Mg4In2Ga5 (P2/m, no. 10); r2SCAN meta-GGA; mass density 5.11 g/cm3